| formula | space group | method | result | experimental value |
|---|---|---|---|---|
| calcium scandium oxide (CaSc2O4) | Cmce, no. 64 | HSE06 | computed least direct gap 4.99 eV; density 3.19 g/cm³; energy above competing phases 216 meV/atom | CaSc2O4 (Pnma): density = 3.89 g/cm³ |
| ilmenite potassium metaantimonate | - | HSE06 | computed least direct gap 4.56 eV; computed band gap with spin-orbit coupling 4.38 eV | - |